DFT results

am-Al2O3 with a surface OH concentration of 7.2 per nm², surface Al atom (bonded to 5 O, and to N of the adsorbate; 1.9 Å below the adsorbate-free surface's top heavy atom) beside intact adsorbed imidazole, coverage = 0.90/nm2 by HSE06 ΔSCF on r2SCAN+rVV10 geometries (remark: one small patch, and a learned potential made the glass; the surface is metastable, as it has a lower form; its calibration, in a metal, may not carry over) -> core-level Al 2p3/2 binding energy (from the vacuum level of the adsorbate-free surface, calibrated to one measured line) 79.63 eV